Q: What does PBE give for a sheet of GaIn3S4 (+1% biaxial strain in its plane) (remark: doubtful)?
A: The E_vac − E_CBM is 4.5 eV.

Task: estimate the optB88-vdW result for a sheet of Al2SeS.
Answer: E_vac − E_CBM 4.1 eV

Task: estimate the HSE06@PBE result for a sheet of CdSn3O4 (-1% uniaxial strain in its plane, at right angles to a shortest lattice vector) (remark: doubtful).
Answer: E_vac − E_CBM 2.5 eV

Q: What does LDA give for a sheet of HfSn2SSe5 (-1.5% biaxial strain in its plane)?
A: The E_vac − E_CBM is 5.7 eV.

Q: What does PBE+D3 give for a sheet of BiSbN2F2?
A: The E_vac − E_CBM is 4.6 eV.

Q: What does LDA give for a sheet of Bi2SnTe4 (on the lattice of GeBi2Te4)?
A: The E_vac − E_CBM is 4.2 eV.

Task: estimate the r²SCAN result for a sheet of TiCl3 (on the lattice of AlCl3).
Answer: E_vac − E_CBM 5.1 eV

Q: What does PBEsol give for a sheet of BiSbTe3?
A: The E_vac − E_CBM is 4.4 eV.

Q: What does HSEsol give for a sheet of vanadium pentoxide (+1.5% biaxial strain in its plane)?
A: The E_vac − E_CBM is 7.0 eV.

Q: What does PBEsol give for a sheet of GeSb2SeTe3 (remark: doubtful)?
A: The E_vac − E_CBM is 4.8 eV.

Task: estimate the PBEsol result for a sheet of Sn2ZrSSe5 (remark: doubtful).
Answer: E_vac − E_CBM 5.7 eV

Task: estimate the PBEsol result for a sheet of Hf3S5Se (+1.5% biaxial strain in its plane).
Answer: E_vac − E_CBM 5.1 eV

Q: What does PBE give for a sheet of Zr3SSe5 (on the lattice of Pt3SSe5)?
A: The E_vac − E_CBM is 5.2 eV.

Task: estimate the PBEsol result for a sheet of HfSSe.
Answer: E_vac − E_CBM 5.0 eV

Q: What does PBEsol+SOC give for a sheet of GeSe (+3% biaxial strain in its plane)?
A: The E_vac − E_CBM is 3.6 eV.

Q: What does PBEsol give for a sheet of Ge2S3Se (on the lattice of Sn2S3Se) (remark: doubtful)?
A: The E_vac − E_CBM is 6.0 eV.

Q: What does PBE give for a sheet of GeBi2Te4?
A: The E_vac − E_CBM is 4.1 eV.

Task: estimate the HSE06@PBE result for a sheet of GeS (+1% biaxial strain in its plane).
Answer: E_vac − E_CBM 2.9 eV

Task: estimate the PBE result for a sheet of Pb3GeSSe2Te (-0.75% uniaxial strain along a shortest lattice vector) (remark: doubtful).
Answer: E_vac − E_CBM 3.5 eV

Task: estimate the HSE06 result for a sheet of BiSnSbSe4 (remark: doubtful).
Answer: E_vac − E_CBM 4.9 eV

Q: What does LDA give for a sheet of GeSb2Se2Te2 (remark: doubtful)?
A: The E_vac − E_CBM is 5.1 eV.

Task: estimate the PBEsol result for a sheet of Bi3SbSe6.
Answer: E_vac − E_CBM 5.1 eV

Q: What does HSE06 give for a sheet of HfSnSSe3?
A: The E_vac − E_CBM is 6.0 eV.

Q: What does AM05 give for a sheet of lead(II) oxide (+1% biaxial strain in its plane)?
A: The E_vac − E_CBM is 1.7 eV.

Q: What does r²SCAN give for a sheet of Sb2Se2Te (+2.25% uniaxial strain in its plane, at right angles to a shortest lattice vector)?
A: The E_vac − E_CBM is 4.8 eV.

Q: What does revPBE+SOC give for a sheet of indium monotelluride?
A: The E_vac − E_CBM is 3.9 eV.

Q: What does PBEsol give for a sheet of LiNbCl6?
A: The E_vac − E_CBM is 5.3 eV.

Q: What does r2SCAN+rVV10 give for a sheet of Fe2SbPSe6 (remark: doubtful)?
A: The E_vac − E_CBM is 4.0 eV.

Q: What does LAK give for a sheet of CuTe2Br (on the lattice of CuTe2Cl)?
A: The E_vac − E_CBM is 4.0 eV.

Q: What does HSE06@PBE give for a sheet of Mo4Se7S (+1% biaxial strain in its plane) (remark: doubtful)?
A: The E_vac − E_CBM is 3.5 eV.

Q: What does PBEsol give for a sheet of calcium hydride chloride?
A: The E_vac − E_CBM is 2.6 eV.

Q: What does PBE give for a sheet of VTeSe (remark: doubtful)?
A: The E_vac − E_CBM is 4.8 eV.